{"compound": "F₃Ir", "space_group": "R3̄c, No. 167", "system": "electron transport", "method": "HSE06 with spin–orbit coupling", "thermoelectric power at 900 K and a carrier density of 1e+18 cm⁻³ [μV K⁻¹]": -870, "thermoelectric power at 900 K and a carrier density of 1e+19 cm⁻³ [μV K⁻¹]": -672, "thermoelectric power at 900 K and a carrier density of 1e+20 cm⁻³ [μV K⁻¹]": -474, "thermoelectric power at 900 K and a carrier density of 1e+21 cm⁻³ [μV K⁻¹]": -276}